β-Si3N4(0001) surface with 6.0 NH2/nm² and 6.0 NH/nm², reaction N-H* + InCl3 → N-InCl2* + HCl (first ligand exchange), 1.50 nm² cell / rev-vdW-DF2//r²SCAN+rVV10 (remark: r2SCAN+rVV10 missed its lab check on barriers) / Ea (from the adsorbed state) 0.81 eV / transition-state energy relative to the separated reactants -1.02 eV / reverse energy barrier starting from an intermediate 0.31 eV / overall activation energy (maximum energy increase from any state to any later state, including desorption) 1.79 eV
amorphous Hf2Si2O5N2, reaction Hf-O + NH3 → Hf-NH2 + H-O of one molecule with one Hf-O bond, at one 1.96 Å bond picked for a low product, with the attacked Hf bonded to 6 O, and the leaving O to 2 Hf at an angle of 147° to the bond / r²SCAN+rVV10 (remark: barely checked against measurements; a learned potential made the glass; other bonds change too; probably about 0.2 eV too low, to judge by coupled cluster on molecules; the search is unsure in glasses with a metal; includes the molecule's move from another atom, where it may react more easily; the attacked bond doesn't fully break) / E_act with respect to the molecule's most favorable state next to the bond 1.34 eV
Ge(111), with one H on each top Ge atom, etch step (*Ge)GeHF2 + HCl(g) → *GeH + GeHClF2(g) (HCl breaking the last Ge-Ge back bond), 1.25 nm² cell / r²SCAN+rVV10 (remark: this method missed its lab check on barriers) / energy barrier from the adsorbed reactants to the transition state 1.53 eV / transition-state energy relative to the separated reactants 1.25 eV / E(TS) − E(adsorbed products) 1.45 eV
α-quartz SiO2(0001) at a coverage of 9.7 F nm⁻², etch step (*O)2SiF2 + HF(g) + NH3(g) → (*O)SiF3 + *OH + NH3(g) (HF breaking the Si-O back bond, with NH3 as the proton's relay), 1.44 nm² cell / RPBE//r²SCAN+rVV10 (remark: r2SCAN+rVV10 missed its lab check on barriers; a barrierless path may exist; a higher saddle may lie on the way; the saddle covers only a later part of the step) / E_act (measured from the beginning of the reaction pathway) 0.11 eV / transition-state energy relative to the separated reactants 0.25 eV